Formula & Symmetry & System & Method & Remark & CBM effective mass [m0] \\
\hline
Cd$_2$S$_3$Se$_2$Zn$_3$ & R3m & - & DFT (PBEsol) & - & 0.11 \\
MgSe$_2$Zr & P6$_3$/mmc & - & DFT (r2SCAN) & - & 0.59 \\
AgCoS$_2$ & C2/m & - & DFT (r2SCAN) & doubtful & 0.43 \\
PtS$_4$Se$_2$Ti$_2$ & C2/m & - & HSE06+D3(BJ) & - & 0.80 \\
S$_2$SnZn & R3m & - & EV93 & - & 0.57 \\
Rb3SO4F & P-43m & - & DFT (PBEsol) & - & 0.49 \\
Mg2SnGeAsP3 & P1 & - & DFT (PBEsol) & - & 0.13 \\
sodium hexafluorotantalate & P4$_2$/mcm & - & DFT (r2SCAN) & doubtful & 6.38 \\
Be2Cd2ZnTe5 & R3m & - & DFT (r2SCAN) & - & 0.14 \\
Sb$_2$Se$_5$Si$_2$Te & P1 & - & r2SCAN+D3(BJ) & - & 0.18 \\
Cs$_2$AuBr & R3m & - & DFT (r2SCAN) & - & 0.43 \\
BaO$_4$Sr & Pmmn & superlattice with a 2 + 2 repeat & mBEEF & - & 0.75 \\
As$_6$Ga$_4$In$_3$Sb & Cm & - & HISS & - & 0.05 \\
BeS$_2$Zn & P$\bar{4}$m2 & - & WC & - & 0.41 \\
F$_2$HfO$_6$P$_2$ & P$\bar{3}$m1 & - & DFT (PBEsol) & doubtful & 0.93 \\
InAl4P3As2 & R3m & - & PBEsol+D3(BJ) & - & 0.34 \\
PtS$_5$SeSn$_2$ & Cm & - & OFR2 & - & 0.59 \\
Cl$_4$I$_4$Pb$_3$Sn & P1 & - & r2SCAN+rVV10 & - & 0.43 \\
AuCuRb$_2$Se$_2$ & C2/m & - & DFT (LDA) & - & 0.38 \\
Al$_4$As$_5$Ga & Imm2 & - & DFT (r2SCAN) & doubtful & 0.32 \\
F$_6$RhTl & R$\bar{3}$ & - & hybrid DFT (HSE06) & - & 1.27 \\
Cu$_2$I$_4$Zn & I$\bar{4}$2m & - & rMS-RPBEl & - & 0.26 \\
Al$_4$AsInP$_4$ & R3m & - & vdW-DF-C09 & - & 0.33 \\
NaRbS & P$\bar{6}$m2 & - & DFT (r2SCAN) & - & 0.32 \\